Calculated properties

| Crystal | Symmetry | System | Functional | Remark | Result |
|---|---|---|---|---|---|
| bare Cu(111) slab | - | inhibitor layer of 1,3-dimethylimidazol-2-ylidene (bound by IMe → C5H7N2* + ½ H2), A = 1.48 nm², θ = 0.7 molecules nm⁻² | r2SCAN+rVV10 | - | work function φ 3.83 eV |
| SiMe3(OMe) adsorbed on fluorinated α-Al2O3(0001), with 15.3 bridging F per nm² | - | not dissociated, surface concentration 0.73E14 cm-2 | r2SCAN+rVV10 | - | shortest non-bonded adsorbate O to surface Al distance 3.38 Å |
| monoclinic HfO2 | P21/c, No. 14 | vacancy–fluorine defect pair (V_O–F_O), O sites: CN = 3 to Hf, d_avg = 2.08 Å, and CN = 3 to Hf, d_avg = 2.08 Å, M = 1 μB (q = +2), 0 μB (q = +1), metastable at q = +1 | r2SCAN + one-dimensional multiphonon theory with HSE06 coupling | the pair isn't bound at some charges; other routes probably dominate; such values missed their lab check badly, and real capture can be far faster | direct NMP electron capture cross section, 300 K, charge state +2 7.2e-16 cm² |
| bixbyite In2O3 | - | scandium replacing indium, C2 In site, q = 0, 1×10²⁰ defects/cm³, at 300 K within the relaxation time approximation | PBEsol (partly with r2SCAN force constants) + T-matrix and Boltzmann transport | the same calculation in r2SCAN missed its lab check | frequency below which phonons contribute 50% of κ_L 1.5 THz; MFP below which phonons contribute 50% of the lattice thermal conductivity 120 nm |
| Pt(111) (clean surface) | - | surface Pt atom (bonded to 9 Pt, and to C and Mo of the adsorbate; 0.1 Å above the adsorbate-free surface's top heavy atom) beside the adsorbed product of the step Mo(CO)6 → Mo(CO)5* + CO*, 0.94 nm⁻² coverage | r2SCAN ΔSCF on r2SCAN+rVV10 geometries | its lab check passed, but had no case like this; the program warned about the relaxation's electronic state; the product may have lower forms | binding energy E_b of the platinum 4f7/2 level with respect to the Fermi energy after calibration to one experimental line 71.56 eV; ΔE_B(Pt 4f7/2) relative to the substrate line 0.50 eV; Pt 4f7/2 BE shift from the substrate line (initial-state part only) 0.18 eV; ΔBE_final(Pt 4f7/2) vs. substrate peak 0.32 eV |
| F on O's site in amorphous In-Zn oxide (In:Zn = 1:5) | - | at an O site originally bonded to Zn at 2.00 Å, Zn at 2.11 Å, In at 2.15 Å, In at 2.21 Å, Fermi level at the conduction band minimum, against ½F2 and ½O2 | r2SCAN | a learned potential made the glass; not checked against measurements; one site in one model; in a larger cell the conduction band may take its electrons | ΔE_f (charge -1) 0.25 eV |
| sinoite (Si2N2O) | - | nickel replacing silicon, charge-state-specific ground-state geometry | DD-r2SCAN | not checked against measurements | relaxation volume (charge state -1, electron reservoir at the VBM) 9.1 Å³; relaxation volume at charge -1, Fermi level at the bottom of the conduction band -1.0 Å³ |
| one sodium atom on free-standing monolayer 1H-WSe2 with one tungsten vacancy | - | - | rev-vdW-DF2 on r2SCAN+rVV10 geometries | the same calculation in r2SCAN+rVV10 missed its lab check | binding energy at the most stable site, relative to the free atom (positive = bound) 2.29 eV; E_TS − E_free atom for penetration through the sheet -1.14 eV; energy change from an adatom on the pristine sheet to the most stable site -1.77 eV; transition-state energy for passing through the sheet, relative to an adatom on the pristine sheet -0.61 eV |
| otherwise H-terminated Si(001)-(2×1) | - | reaction Cl* + H* → HCl(g) (recombinative desorption) at facing atoms of two dimer rows (Ge-Cl and Ge-H), A = 2.36 nm² per surface cell | HSE06-D3(BJ)//r2SCAN+rVV10 | not checked against measurements; a state with two lone dangling bonds may have a lower, spin-polarized form | net reaction energy to the desorbed, separated products 2.46 eV |
| amorphous SiO2 with a surface OH density of 4.1 nm⁻² | - | etch step (*O)2SiF2 + PF3(g) → (*O)SiF3 + *OPF2 (PF3 breaking the Si-O back bond; once the site has reacted with 1 HF), Si site, starting coordination 2 F (1.57, 1.58 Å) + 2 O (1.60, 1.61 Å), rupture of the 1.61 Å bond, lateral cell area 1.45 nm² | rev-vdW-DF2//r2SCAN+rVV10 | r2SCAN+rVV10 missed its lab check on barriers; one patch of a glass that a learned potential made; one site of one small amorphous model; the surface is metastable, as it has a lower form | activation barrier relative to the adsorbed reactants 1.89 eV; ΔE_TS vs. isolated reactants 1.37 eV; E_a (reverse) 1.60 eV; effective barrier (largest energy rise from an earlier to a later state along the pathway) 1.89 eV |
| Ir(111)-(2×2) with 0.25 ML of O in fcc sites | - | surface Ir atom (bonded to 9 Ir, and to Cl of the adsorbate; 1.2 Å below the adsorbate-free surface's top heavy atom; one of 3 alike) beside reacted TaCl5 (split into Cl4Ta (on Ir and O) and Cl (on Ir)), 0.98 nm⁻² coverage | r2SCAN on r2SCAN+rVV10 geometries | other products may be lower | Ir Bader charge (ground state) 0.13 e; Ir Bader charge (core-hole state, incl. hole charge) -0.04 e; max–min spread in initial-state Ir 4f7/2 chemical shifts among like atoms 0.07 eV |
| 5-layer stack of WS2 in AbA BcB CaC BcB AbA stacking | - | site order: bottom to top, uppercase = anion | HSE06-D3(BJ) on r2SCAN+rVV10 geometries | not checked against measurements | ΔV (top vacuum − bottom vacuum) 0.0 mV; out-of-plane dipole moment per unit area P_2D (positive upward) 0.000 pC/m |
| gaseous LuMe2⁺ | - | singlet, cation of: dimethyllutetium | ωB97X-D3(BJ) | - | ZPE correction 1.834 eV |
| bare W(110) slab | - | reaction Al(iBu)3 → Al(iBu)2* + iBu* (Al(iBu)3 = triisobutylaluminium), A = 1.48 nm² per cell | rev-vdW-DF2//r2SCAN+rVV10 | r2SCAN+rVV10 missed its lab check on barriers | activation energy from the adsorbed state 0.00 eV; saddle-point energy relative to the isolated reactants -2.59 eV |
| gas-phase reaction ZnH(OSiMe3) → Zn + SiMe3(OH) | - | - | PBE0-D3(BJ) | not checked against measurements | single-step barrier height in enthalpy at 298 K 273.9 kJ mol⁻¹; activation entropy ΔS‡ at T = 298 K and p = 1 bar for a single step 9 J/(mol K) |
| polar orthorhombic (Pca21) ZrO2 with Ce on 12.5% of the cation sites | - | (111) film at -2% biaxial strain, one quasi-random Zr28Ce4O64 cell | LDA | not checked against measurements | lattice constant a 5.190 Å; lattice constant b 5.041 Å; cell parameter c 5.078 Å |
| single gas-phase pair of neutral La and Os atoms | - | unrestricted formalism, lowest electronic state obtained | scalar-relativistic r2SCAN | - | ⟨S²⟩ at 0.9 Å 0.78; ⟨S²⟩ at 1 Å 0.76; ⟨S²⟩ at 1.1 Å 0.76; ⟨S²⟩ at 1.2 Å 0.76; ⟨S²⟩ at 1.3 Å 0.75; ⟨S²⟩ at 1.4 Å 0.75 |
| ligand-exchange intermediate for TaF5(g) + Al(CH3)2Cl(g) → TaClF4(g) + Al(CH3)2F(g) | - | 2S+1 = 1, both reactant-side and product-side bonds present | ωB97X-D3(BJ) | - | separation of the aluminum and fluorine atoms between which the reaction forms a bond 1.84 Å; Al-F MBO (bond formed on reaction) 0.53 |
| hafnium-doped R3m InGaZnO4 with a dopant concentration of 3.1×10²¹ cm⁻³ (25% of the zinc sites) | - | crystal with separate Ga and Zn layers, neutral dopants in a periodic supercell, undoped r2SCAN lattice parameters, without SOC | LAK on r2SCAN geometries | the same calculation in HSE06 missed its lab check | calculated band gap change of the undoped host at the same electron concentration in a jellium background 0.035 eV; absorption-edge upshift ΔE (undoped host + jellium, same electron concentration n) 2.733 eV; optical effective mass for the same electron doping modelled by a uniform neutralising background instead of dopants 0.771 m₀; Drude plasma frequency of the pristine host with the same electron concentration and a uniform compensating background 3.31 eV |
| 4H-SiC | P63mc, No. 186 | oxygen–hydrogen defect pair (O_i–H_i), charge-state-specific ground-state geometry | HSE06 | not checked against measurements | shift of the defect formation energy on -1.5% hydrostatic volume change, q = -1, Fermi level pinned at the valence band maximum 275 meV; shift of the defect formation energy on +1.5% hydrostatic volume change, q = -1, Fermi level pinned at the valence band maximum -268 meV; strain-induced shift in formation energy under +2% in-plane biaxial strain on (001), q = -1, E_F = E_VBM -846 meV; E_form(ε = -1%) − E_form(ε = 0), uniaxial σ ∥ [100], q = -1, E_F = E_V, lowest-energy orientation -37 meV; E_form(ε = +1%) − E_form(ε = 0), uniaxial σ ∥ [100], q = -1, E_F = E_V, lowest-energy orientation -245 meV |
| bare Ru(0001) | - | inhibitor layer of butylsilane (bound by SiH3(nBu) → SiC4H10* + H2), 1.57 nm² cell | rev-vdW-DF2//r2SCAN+rVV10 | r2SCAN+rVV10 missed its lab check on layers' densities and losses; some protons have moved | saturation density of molecules, until sites are exhausted or further molecules bind over 2.0 eV more weakly than the first 6.3 molecules per nm² |
| interstitial O in loosely packed, low-density amorphous InGaZnO4 (5.53 g/cm³) | - | Fermi energy at E_C, chemical potential set by ½O2 | r2SCAN | a learned potential made the glass; not checked against measurements, and a related check on crystals missed | formation energy standard deviation among defect sites, charge 0 0.25 eV; formation energy standard deviation among defect sites, charge -2 0.37 eV |
| amorphous Ga2O3 (a-Ga2O3) | - | Ga atom (bonded to 4 O; 3.84 Å from the defect) at an O vacancy holding one H (charge -1; as H on metal; the missing O was bonded to 3 Ga; nearest metals Ga at 1.8 Å, Ga at 1.9 Å, Ga at 2.4 Å, Ga at 3.3 Å and Ga at 3.6 Å) | LAK on r2SCAN geometries | such values missed their lab check; a learned potential made the glass; metals trap two of the electrons, and in HSE06 such forms are almost never as stable as charge +1 | ⁷¹Ga C_Q 8.7 MHz |
| N_O with an additional H near the a-SiO2/a-InGaZnO4 interface, model 2 | - | 1.5 Å into the a-InGaZnO4 from interface 1 | HSE06 | one site in one model; the passivant doesn't stay bonded at the defect; a nearby site is lower; a lower state of another sort isn't counted; includes a wider rearrangement of the stack; an unsure charge correction; its depth differs with its charge; this method missed its lab check | trap energy E_T − E_V for the +4/0 transition, with respect to the a-InGaZnO4 valence band 1.48 eV |